Calculated properties

Task: estimate the HSE06-D3(BJ)//r2SCAN+rVV10 result for the reaction AlI2* + F* + SiI4(g) → AlI3* + SiFI3(g) at the added Al atom (originally bonded to 5 F) on α-AlF3(01-12) with one added AlF3 unit (1.92 nm² cell) (remark: not checked against measurements; a state may be metastable).
Answer: ΔE_uptake of the ligand -0.07 eV

Q: What does transition-state theory on CCSD(T)//PBE0-D3(BJ) give for the gas-phase reaction Zn(NMe2)2 + H2O → Zn(NMe2)(OH) + HNMe2 (remark: not checked against measurements; the saddle lies below the separated products; the reactants first form a complex; the barrier from the reactants' complex may be much higher)?
A: The log10 k_eff (s⁻¹) per molecule at 100 Pa co-reactant pressure and 200 °C is 5.7, the log10 k_eff (s⁻¹) per molecule at 100 Pa co-reactant pressure and 300 °C is 5.3 and the log10 k_eff (s⁻¹) per molecule at 100 Pa co-reactant pressure and 400 °C is 5.0.

Q: What does GGA-PBEsol give for cadmium replacing silicon in 3C-silicon carbide (+1 charge state with 3 unpaired e⁻) (remark: from a small supercell, whose images affect the defect strongly; sensitive to a small gap between the defect's levels)?
A: The minimum principal value of the onsite force-constant tensor Φ_ii of the cadmium atom is 12.4 eV/Å², the intermediate principal on-site spring constant k_mid of cadmium is 12.7 eV/Å² and the Cd self-force constant along the stiffest principal axis is 12.7 eV/Å².

Task: estimate the rev-vdW-DF2//r2SCAN+rVV10 result for the reaction Hf(NMe2)4 → C8H23HfN4* + H* (by C-H scission; Hf(NMe2)4 = tetrakis(dimethylamido)hafnium) at a full inhibitor layer of pyridine (bound by pyridine → C5H4N* + H*; 3.8 per nm²), less one molecule per cell, on clean (001) surface of C54-TiSi2 (in-plane cell area 1.57 nm²) (remark: not checked against measurements; from a constrained structure, not a true saddle; its electronic state is in doubt; the slab has a lower form).
Answer: ΔE_TS (vs. separated reactants) 1.00 eV, barrier height measured from the adsorbed state 1.83 eV and TS energy on the inhibited surface relative to that on the uninhibited surface, each at its best site 3.25 eV

Q: What does ωB97M-V//ωB97X-D3(BJ) give for gaseous NbS⁻ (triplet, anion of: niobium monosulfide) (remark: a ground state's spin is unsure; spin-contaminated)?
A: The ΔE_el(triplet → quintet) is 0.31 eV.

Task: estimate the optB88-vdW//rev-vdW-DF2 result for the reaction MoH2Cp2(g) + 5 N2H4(g) → Mo(s) + 10 HCN(g) + 11 H2(g) (remark: this method missed its lab check, putting depositions too far uphill).
Answer: electronic energy change of the reaction, ΔE 9.77 eV, ΔG at 200 °C with each gas at 1 bar -3.28 eV, ΔG at 300 °C with each gas at 1 bar -5.40 eV and ΔG at 400 °C with each gas at 1 bar -7.55 eV

Task: estimate the RPBE//r2SCAN+rVV10 result for the etch step (*N)2(*NH)Si(OH) + H2O(g) → (*N)2Si(OH)2···*NH2 (H2O adding across the Si-N back bond (to *NH), with a neighbouring group of the surface as the proton's relay) on β-Si3N4(0001) with 6.0 NH2 and 6.0 NH per nm² (1.50 nm² cell) (remark: not checked against measurements).
Answer: pre-reaction adsorption energy (negative = favorable) -0.25 eV and reaction energy from separated reactants to product 1.73 eV

Task: estimate the r2SCAN+rVV10 result for Nb grown pseudomorphically on Ru(0001) (overlayer coverage Θ = 1 monolayer).
Answer: electron work function 5.27 eV, closest film–substrate contact to Ru, first film layer 2.82 angstrom, Bader atomic charge averaged over the first layer 0.28 e, absolute Hirshfeld spin moment per atom of the top layer 0.00 μ_B and ε_d − E_F (top layer) 0.81 eV

Task: estimate the transition-state theory on optB88-vdW//r2SCAN+rVV10 result for RuO4 adsorbed on a full inhibitor layer of hexanethiol (bound by HexSH → C6H13S* + ½ H2; 5.7 per nm²), less one molecule per cell, on bare Ru(0001) (1.57 nm² cell, gas at 10 Pa) (remark: not checked against measurements; with estimated vibrations).
Answer: log10 of the equilibrium fractional coverage by the intact molecule at 250 °C, ignoring reactions 0.0

Task: estimate the HSE result for the (121) twin boundary in monoclinic HfO2 (remark: from thin grains and few k-points, so it can be tenths of an eV off).
Answer: calculated energy gap 5.66 eV, highest occupied level relative to the bulk VBM 0.06 eV and lowest unoccupied state energy referenced to the bulk conduction-band minimum 0.02 eV

Q: What does binary-encounter-Bethe (BEB) theory on Hartree-Fock orbitals with an ωB97M-V threshold give for gaseous VOCl2 (name: dichlorooxovanadium) (remark: not checked against measurements; its ionization threshold is unsure; Hartree-Fock's electronic state may differ from DFT's)?
A: The total electron impact ionisation cross-section at 100 eV is 9.82 Å², the total electron impact ionisation cross-section at 200 eV is 8.01 Å², the total electron impact ionisation cross-section at 500 eV is 4.83 Å² and the total electron impact ionisation cross-section at 1000 eV is 2.96 Å².

Q: What does LDA give for Pca2_1 Hf0.5Zr0.5O2:Al with 6.25% Al on the cation sublattice and 1.56% compensating plus 3.12% uncompensated V_O on the O sublattice (fully relaxed, one Hf15Zr15Al2O61 SQS, uniform switching through the tetragonal P4_2/nmc structure) (remark: the same calculation in r2SCAN+rVV10 missed its lab check; real films switch at far lower fields)?
A: The intrinsic coercive field from the maximum slope of the switching path, forward is 11.0 MV/cm and the theoretical intrinsic coercivity from the steepest slope of the polarization-reversal path, backward is 4.5 MV/cm.

Q: What does r2SCAN+rVV10 give for HfCl4 adsorbed on a full inhibitor layer of bis(dimethylamino)dimethylsilane (bound by SiMe2(NMe2)2 + H* → SiC4H12N* + C2H7N; 2.3 per nm²) on hydroxylated monoclinic ZrO2(-111), with 4.5 bridging OH per nm² (1.33 nm² cell) (remark: the reference layer relaxed to a lower form)?
A: The closest Hf···H contact, Hf of the molecule to H of an inhibitor is 3.43 angstrom, the height of the precursor Hf atom above the topmost heavy atom of the undisturbed layer is 2.9 angstrom and the net Bader charge of the adsorbed molecule is 0.00 e.

Q: What does PBEsol ΔSCF on r2SCAN+rVV10 geometries give for a surface Ti atom (bonded to 5 N, and to N of the adsorbate; 0.1 Å below the adsorbate-free surface's top heavy atom; one of 2 alike) beside reacted NF3 (split into N (on N and Ti) and 3 × F (on Ti)) on bare, unpassivated (100) TiN (adsorbate coverage of 0.86 per nm²) (remark: its lab check passed, but had no case like this; its calibration, in a metal, may not carry over; other products may be lower)?
A: The Fermi-referenced Ti 2p3/2 XPS binding energy calibrated to a single measured peak is 454.85 eV.

Q: What does ωB97M-V//ωB97X-D3(BJ) give for the gas-phase dissociation CH2(SiMe3)2⁺ → CH2SiMe3⁺ (rearranged) + SiMe3 (parent molecule: bis(trimethylsilyl)methane) (remark: not checked against measurements)?
A: The dissociation energy D_0 is 1.65 eV.

Q: What does ωB97X-D3(BJ) give for gaseous MoCp2(OH)2 (name: bis(cyclopentadienyl)dihydroxomolybdenum)?
A: The ZPVE is 5.471 eV.

Task: estimate the HSE06 (relaxed in HSE06) result for V_O defect in amorphous In-Ga-Zn oxide, In/Ga/Zn = 1/4/1 (174-atom model no. 7, E_F = E_CBM, chemical potential from ½O2) (remark: a learned potential made the glass; not checked against measurements).
Answer: formation energy at the most stable site in charge state +2 3.01 eV and formation energy at the most stable site in charge state 0 2.84 eV

Q: What does RPBE//rev-vdW-DF2 give for Nb3Cl8 (triniobium octachloride) (P-3m1, trigonal) (remark: open d shells are described poorly without a U; only collinear orders in a small cell were searched)?
A: The M_tot per f.u. is 0.00 μ_B and the maximum magnetic moment on an individual atom is 0.24 μ_B.

Task: estimate the RPBE result for Au (Fm-3m) (in tension along [110], other stresses relaxed) (remark: so low a stress is rough, and there may be a later peak).
Answer: Cauchy stress at 6.2% tensile strain 0.87 GPa, Cauchy stress at 7.5% tensile strain 0.83 GPa and Cauchy stress at 10% tensile strain 0.64 GPa

Q: What does DLPNO-CCSD(T)/CBS//B3LYP-D4 plus ωB97M-V/SMD solvation give for the transformation of V(O)(OH)2(OV(O)(OH)2) into V(O)(OH)3 and V(O)(OH)2(OOH) by reaction with H2O2 under aqueous conditions (in pure water, 1 M undissociated molecules, continuum solvation only) (remark: checked against only a few measurements; a large T1 diagnostic)?
A: The free energy of reaction ΔG_r (T = 25 °C) is 17.0 kJ/mol.

Q: What does B3LYP-D4/C-PCM give for the fifth intermediate in the aqueous cleavage of the Si-N bond of Si(NH2)3-NHSiF3 (a cluster model of silicon nitride) by HF with H3O⁺ (3 further explicit waters, etchant at 1 mol/L, its parts already together, associative path; at this point: adduct)?
A: The Si–N distance to the leaving group is 2.045 angstrom.

Task: estimate the r2SCAN + Boltzmann transport with a constant mean free path result for InCuPt2 (P4/mmm, tetragonal) (structure optimized with r2SCAN) (remark: this method missed its lab check).
Answer: ordinary low-field Hall coefficient R_H for B ∥ a at 295 K (negative for electrons) 1.57 ×10⁻¹⁰ m³/C, normal Hall coefficient at 295 K in a weak magnetic field parallel to c (negative for n-type conduction) 7.99 ×10⁻¹⁰ m³/C and orientation-averaged normal Hall coefficient at 295 K (low field, negative for n-type conduction) 3.71 ×10⁻¹⁰ m³/C

Task: estimate the r2SCAN+rVV10 result for one NO molecule in hydrogenated amorphous silicon nitride (a-SiN:H, 20 at.% H, Si44N62H26 supercell) (at the diffusion-path bottleneck for a single cell, surrounding ring of 9 Si and 9 N, nearest atom of the undisturbed glass 1.69 Å from the centre, closest gas–glass pair O–H at 1.93 Å) (remark: the glass is a bond-switching model; the search can miss sites where the gas takes an electron or reacts; for the intact gas, which may also react with the glass).
Answer: length of the jump through the saddle point 1.8 angstrom, max net atomic shift over the hop (glass atoms only) 0.6 angstrom, ΔE‡ for that one hop from the shallower to the deeper site (coarser settings) 0.04 eV and barrier height of that single hop above the lower of its two minima, at coarser numerical settings 0.11 eV

Task: estimate the LDA result for wurtzite AlN alloyed with Ga and La at 16.7% and 16.7% of the cation sites, respectively (0 GPa, Al32Ga8La8N48 quasirandom supercell, single configuration) (remark: the same calculation in r2SCAN+rVV10 missed its lab check).
Answer: squared thickness-mode coupling factor k_t² 4.3 %